[DFT-HSE06] 4H-silicon carbide [No. 186], Si-site Al (Al_Si), 4H polytype, hexagonal (h) Si site, charge -1: d_Al–C (3 nearest C) = 1.96 Å, radial force constant kr between Al and each of its 3 nearest C neighbours = 9.4 eV/Å², d(Al–C) for the 4th nearest C atom = 1.98 Å, Al–C stretching force constant for the 4th nearest C atom = 8.7 eV/Å²
[DFT-PBEsol] C [Fd-3m], interstitial Al, charge -1 (remark: from a small supercell, whose images affect the defect strongly): nearest-neighbor Al–C distance = 1.77 Å, Al–C stretching force constant for the nearest C atom = 27.1 eV/Å², Al–C distance to the 2nd nearest C atom = 1.86 Å, bond-stretching force constant between aluminum and its 2nd closest carbon atom = 14.5 eV/Å², Al–C distance (3rd nearest C atom) = 1.86 Å, Al–C stretching force constant for the 3rd nearest C atom = 16.2 eV/Å²